1. BaSrCaFeO6 [F-43m], K substituting for Ca, 1 in 4: r2SCAN a-axis length 8.205 angstrom, average bond length at the dopant site (6 nearest neighbors) 2.441 angstrom, atomic volume change ΔΩ/Ω_0 2.395 %
2. orthorhombic Cd2HgS2Se [Imm2]: PBEsol Debye temperature from elastic wave velocities 185.1 K
3. cubic CoAl12 [Im-3]: EAM (force field) min. optical phonon freq. at Γ (imag. as negative) 82.32 cm-1
4. orthorhombic Ga5N2P3(1 0 0) [Imm2], 7.1 Å thin film: PBEsol E_surf 0.79 J m⁻²
5. RuCo2PtAl4, (11-20)-oriented film, ≈8-Å-thick layer, film plane {110} in the underlying cubic frame, outermost Al exchanged for Si: GAM (remark: doubtful) vacuum work function 4.88 eV
6. orthorhombic Rh5Al [Cmmm], aluminum-site zinc, substitution level 1/6: PBEsol substitution energy E_sub 1.43 eV
7. Li2In2STe3 [C2], Ge substituting for In, 1 in 8: BEEF-vdW calculated largest spacing between adjacent energy levels near the Fermi level 0.691 eV, calculated energy gap between occupied and unoccupied states 0.000 eV
8. Po3Se [Im-3m]: r2SCAN mean atomic volume 33.5 Å3/atom
9. monoclinic BaAuSbTe3 [P2_1/m], tellurium-site bismuth (next to 1 Au and 2 Sb), substitution level 1/12: PBEsol (remark: doubtful) calculated largest spacing between adjacent energy levels near the Fermi level 0.474 eV
10. orthorhombic Zr2TiPt2NiGe3 [Imm2]: PBEsol m_e* 0.98 m₀
11. monoclinic BeZnHg3Te5 [Pm]: r2SCAN onset energy of strong light absorption (abs. coeff. 10/μm) 1.844 eV, reflectance at 589 nm 37.38 %, index of refraction n for 589 nm light 3.809, absorption index k at 589 nm 1.099, index of refraction n for 193 nm light 1.506, absorption index k at 193 nm 2.286
12. hexagonal Hf2IrAl3(10-10) [P6_3/mmc], 4.5 Å thin film: LDA vacuum work function 3.57 eV
13. hexagonal Ta2CN [P-6m2], neutral nitrogen self-interstitial, 32 atoms per supercell, pure elements as reference: HSE06 (remark: doubtful: it includes the strain energy of another functional's geometry) energy of formation -0.89 eV
14. tetragonal perovskite barium metatitanate: r2SCAN a-axis length 3.981 angstrom, lattice parameter c 4.086 angstrom; vs experiment: a = 3.992, c = 4.036 Å (tetragonal perovskite, 298 K)
15. orthorhombic Ga7AlSb8 [Pmm2], neutral antisite aluminum on the gallium sublattice (site 2 of 5), 32-atom host supercell: r2SCAN average nearest-neighbor outward relaxation at the defect site 0.010 angstrom, maximum change in position of a host atom 0.011 angstrom
16. tetragonal Hf4TiZn5(1 1 0) [P4/mmm], 4.6 Å thin film: PBEsol E_surf 2.00 J m⁻²